Computed values

| crystal | case | functional | remark | result |
|---|---|---|---|---|
| bare β-Si3N4(0001) | C atom (in C12H9Co2O6; bonded to O and Co, and to N of the surface; one of 2 alike) of reacted dicobalt hexacarbonyl tert-butylacetylene (split into C12H9Co2O6 (on N and Si) and H (on N)), coverage 0.67 per nm² | r²SCAN ΔSCF on r²SCAN+rVV10 geometries | its lab check passed, but had no case like this; the surface is metastable, as it has a lower form; other products may be lower; less sure, as electrons probably drifted into a level that the hole pulls down | E$_B$(C 1s) (adsorbate-free surface E$_{vac}$ = 0, calibrated to one experimental line) 292.26 eV |
| hydroxylated wurtzite ZnO(0001) with a bridging OH density of 5.6 × 10¹⁴ cm⁻² | C atom (in C9H21O3Ti; bonded to 3 H and C; one of 6 alike) of the adsorbed product of the step O-H* + Ti(OiPr)4 → O-Ti(OiPr)3* + iPrOH, coverage = 0.92/nm2 | r²SCAN ΔSCF on r²SCAN+rVV10 geometries | its lab check passed, but had no case like this; the slab has an unscreened polarization field; the slab's own field lowers the top's lines by roughly 0.2 eV against the substrate's; the product may have lower forms | E$_B$(C 1s) (adsorbate-free surface E$_{vac}$ = 0, calibrated to one experimental line) 287.80 eV |
| α-cristobalite SiO$_2$(101) slab with single (Q3) silanols at a coverage of 4.9 nm⁻² | C atom (in C5H12CuNO; bonded to 3 H and N; 1.3 Å above the adsorbate-free surface's top heavy atom) of the adsorbed product of the step O-H* + Cu(dmap)2 → O-Cu(dmap)* + Hdmap (dmap = 1-dimethylamino-2-propoxo), coverage = 0.61/nm2 | HSE06 ΔSCF on r²SCAN+rVV10 geometries | its lab check passed, but had no case like this; the product may have lower forms | E$_B$(C 1s) (adsorbate-free surface E$_{vac}$ = 0, calibrated to one experimental line) 291.73 eV |
| bare monoclinic-phase ZrO$_2$ ($\bar{1}$11) substrate | C atom (in CH3O; bonded to 3 H and O) of reacted SiMe3(OMe) (split into C3H9Si (on O) and CH3O (on Zr)), coverage = 0.75/nm2 | r²SCAN ΔSCF on r²SCAN+rVV10 geometries | its lab check passed, but had no case like this; other products may be lower | E$_B$(C 1s) (adsorbate-free surface E$_{vac}$ = 0, calibrated to one experimental line) 291.09 eV |
| bare (10$\bar{1}$0) face of AlN | C atom (in C9H17N2Zr; bonded to 3 H and N; one of 4 alike) of reacted ZrCp(NMe2)3 (split into C9H17N2Zr (on Al and N) and C2H6N (on Al)), coverage = 0.59/nm2 | HSE06 ΔSCF on r²SCAN+rVV10 geometries | its lab check passed, but had no case like this; other products may be lower | E$_B$(C 1s) (adsorbate-free surface E$_{vac}$ = 0, calibrated to one experimental line) 290.52 eV |
| ($\bar{1}$11)-oriented monoclinic HfO$_2$ after surface hydroxylation (2.3 × 10¹⁴ terminal and 2.3 × 10¹⁴ bridging OH groups/cm²) | C atom (bonded to 3 H and N; one of 4 alike) of intact adsorbed Mo(NtBu)2(NMe2)2, coverage = 0.57/nm2 | PBEsol ΔSCF on r²SCAN+rVV10 geometries | its lab check passed, but had no case like this | E$_B$(C 1s) (adsorbate-free surface E$_{vac}$ = 0, calibrated to one experimental line) 289.84 eV |
| pristine (0001) facet of α-phase Al$_2$O$_3$ | C atom (bonded to 3 H and N; C-N 1.49 Å; one of 2 alike) of intact adsorbed Ta(NMe2)5, coverage = 0.73/nm2 | r²SCAN ΔSCF on r²SCAN+rVV10 geometries | its lab check passed, but had no case like this; partly dissociated, with a bond stretched by over 18%; at best metastable, as a reacted form is lower | E$_B$(C 1s) (adsorbate-free surface E$_{vac}$ = 0, calibrated to one experimental line) 290.37 eV |
| uncovered (110) face of tungsten | C atom (bonded to 3 H and C; one of 4 alike) of intact adsorbed SiH3(NiPr2), coverage = 0.88/nm2 | PBEsol ΔSCF on r²SCAN+rVV10 geometries | its lab check passed, but had no case like this; partly dissociated, with a bond stretched by over 18%; at best metastable, as a reacted form is lower; the hole is probably overscreened in this small cell | C 1s core-level binding energy relative to E$_F$ (calibrated against one experimental peak) 285.02 eV |
| uncovered (0001) face of ruthenium | C atom (bonded to N and 3 C; C-N 1.50 Å, C-C 1.52 to 1.53 Å) of intact adsorbed Mo(NtBu)2(NMe2)2, coverage = 0.63/nm2 | RPBE ΔSCF on r²SCAN+rVV10 geometries | its lab check passed, but had no case like this; partly dissociated, with a bond stretched by over 18% | C 1s core-level binding energy relative to E$_F$ (calibrated against one experimental peak) 285.62 eV |
| hydroxylated rutile-phase SnO$_2$(110) with 4.7 on-top OH and 4.7 bridging OH per square nanometre | C atom (in CH3O3S; bonded to 3 H and S) of the adsorbed product of the step OH* + MeSO3H → O3SMe* + H2O, coverage = 0.78/nm2 | PBEsol ΔSCF on r²SCAN+rVV10 geometries | its lab check passed, but had no case like this; the product may have lower forms | E$_B$(C 1s) (adsorbate-free surface E$_{vac}$ = 0, calibrated to one experimental line) 290.55 eV |
| uncovered (111) face of platinum | C atom (in C11H10Co2O5; bonded to O and Co; C-O 1.14 Å, C-Co 1.75 Å) of the adsorbed product of the step CCTBA → CO* + C11H10Co2O5* (CCTBA dissociates at its Co-C bond), coverage = 0.94/nm2 | r²SCAN ΔSCF on r²SCAN+rVV10 geometries | its lab check passed, but had no case like this; the program warned about the relaxation's electronic state; the product may have lower forms | C 1s core-level binding energy relative to E$_F$ (calibrated against one experimental peak) 285.80 eV |
| clean β-Ga$_2$O$_3$(010) surface | C atom (bonded to 3 H and C) of intact adsorbed EtSH, coverage = 0.73/nm2 | HSE06 ΔSCF on r²SCAN+rVV10 geometries | its lab check passed, but had no case like this; the surface is metastable, as it has a lower form; at best metastable, as a reacted form is lower | E$_B$(C 1s) (adsorbate-free surface E$_{vac}$ = 0, calibrated to one experimental line) 290.98 eV |
| Si(100)-(2×1), with one Cl on each dimer atom | C atom (in C4H11O3P; bonded to 2 H and 2 C; C-C 1.52 to 1.53 Å) of reacted BuPO3H2 (bonded to the surface, from which Cl came loose), coverage 0.42 per nm² | HSE06 ΔSCF on r²SCAN+rVV10 geometries | its lab check passed, but had no case like this; other products may be lower | E$_B$(C 1s) (adsorbate-free surface E$_{vac}$ = 0, calibrated to one experimental line) 290.38 eV |
| chlorinated rutile TiO2(110), with 2.6 terminal Cl and 2.6 bridging Cl per nm² | C atom (bonded to 3 H and O) of intact adsorbed MeOH, coverage 0.87 per nm² | HSE06 ΔSCF on r²SCAN+rVV10 geometries | its lab check passed, but had no case like this | E$_B$(C 1s) (adsorbate-free surface E$_{vac}$ = 0, calibrated to one experimental line) 292.69 eV |
| uncovered (111) face of copper | C atom (bonded to 3 H and C; one of 4 alike) of intact adsorbed SiH2(NEt2)2, coverage = 0.67/nm2 | RPBE ΔSCF on r²SCAN+rVV10 geometries | its lab check passed, but had no case like this; the hole is probably overscreened in this small cell; a charge-transfer final state, so the main line may lie higher | C 1s core-level binding energy relative to E$_F$ (calibrated against one experimental peak) 285.46 eV |
| clean 4H-SiC(11$\bar{2}$0) surface | C atom (in C5H7O2; bonded to 3 H and C; one of 2 alike) of reacted acetylacetone (enol) (split into C5H7O2 (on C and Si) and H (on C)), coverage = 0.93/nm2 | HSE06 ΔSCF on r²SCAN+rVV10 geometries | other products may be lower | E$_B$(C 1s) (adsorbate-free surface E$_{vac}$ = 0, calibrated to one experimental line) 289.94 eV; ΔBE(C 1s) vs. the substrate peak 2.04 eV |
| Mo(110)-(2×1)-O (θ = 1/2, 3-fold hollow sites) | C atom (bonded to 3 H and N; one of 8 alike) of intact adsorbed Ti(NMe2)4, coverage = 0.89/nm2 | RPBE ΔSCF on r²SCAN+rVV10 geometries | its lab check passed, but had no case like this; at best metastable, as a reacted form is lower | C 1s core-level binding energy relative to E$_F$ (calibrated against one experimental peak) 285.08 eV |
| uncovered (111) face of palladium | C atom (in C2H5Ga; bonded to 2 H, C and Ga) of reacted GaEt3 (split into C2H5Ga (on Pd) and 2 × C2H5 (on Pd)), coverage = 0.95/nm2 | r²SCAN ΔSCF on r²SCAN+rVV10 geometries | its lab check passed, but had no case like this; other products may be lower | C 1s core-level binding energy relative to E$_F$ (calibrated against one experimental peak) 283.74 eV |
| OH/H-terminated Ge(100)-(2×1) (one of each per dimer, all OH on the same side of the dimer row) | C atom (in C5H2F6O2; bonded to H and 2 C) of reacted hexafluoroacetylacetone (enol) (turned into C5H3F6O3 (with OH from the slab, on Ge)), coverage = 0.78/nm2 | r²SCAN ΔSCF on r²SCAN+rVV10 geometries | its lab check passed, but had no case like this; other products may be lower | E$_B$(C 1s) (adsorbate-free surface E$_{vac}$ = 0, calibrated to one experimental line) 289.48 eV |